r2SCAN meta-GGA run on neptunium molybdenum carbide NpMoC2 (Pnma) finished: mean Bader charge (Np) = 1.75 e, mean Bader charge (Mo) = 1.31 e, mean Bader charge (C) = -1.53 e
r2SCAN meta-GGA run on MgAl (Pmma) finished: mean Bader charge (Mg) = 1.48 e, mean Bader charge (Al) = -1.48 e